Simulation summary

At the r2SCAN+rVV10 level, TlInSeS [No. 160] shows a shear modulus G of 25 GPa and a Young's modulus E of 64 GPa.

At the DFT (r2SCAN) level, TaNb [P42/mmc] shows a shear modulus G of 39 GPa and a Young's modulus E of 110 GPa.

According to r2SCAN+rVV10, LiSn2O3(OH)3 [No. 8] has a shear modulus G of 33 GPa and a Young's modulus E of 89 GPa.

At the DFT (r2SCAN) level, Ti4Ge2C3 [No. 166] shows a shear modulus G of 134 GPa and a Young's modulus E of 323 GPa.

At the DFT (LDA) level, Zr2W3Re [No. 166] shows a shear modulus G of 90 GPa and a Young's modulus E of 240 GPa.

At the DFT (r2SCAN) level, Ba2LuZrHO5 [No. 26] shows a shear modulus G of 73 GPa and a Young's modulus E of 183 GPa.

At the DFT (r2SCAN) level, ScMg2 [No. 129] shows a shear modulus G of 30 GPa and a Young's modulus E of 74 GPa.

At the DFT (r2SCAN) level, WZnAl2 [I4/mmm] shows a shear modulus G of 120 GPa and a Young's modulus E of 290 GPa.

According to DFT (r2SCAN), BaThAs2 [No. 194] has a shear modulus G of 35 GPa and a Young's modulus E of 88 GPa.

At the DFT (r2SCAN) level, GaGeO3 [No. 162] shows a shear modulus G of 64 GPa and a Young's modulus E of 165 GPa.

At the DFT (r2SCAN) level, LaPrSn6 [No. 38] shows a shear modulus G of 36 GPa and a Young's modulus E of 89 GPa.

According to DFT (r2SCAN), CaNi2As2 [No. 139] has a shear modulus G of 46 GPa and a Young's modulus E of 118 GPa.